Computed values

Within LAK ΔSCF on r2SCAN geometries, an In atom (neighbours O at 2.05, 2.09, 2.16, 2.30, 2.36 and 2.42 Å; nearest metal Zn at 3.00 Å) in melt-quenched amorphous InGaZnO4 (quench rate 3 K/ps) (defect-free, quenched sample 3) (remark: not checked against measurements; a learned potential made the glass) is found to have an In 3d chemical shift in binding energy, referenced to the average of all In sites in the defect-free film of -0.04 eV.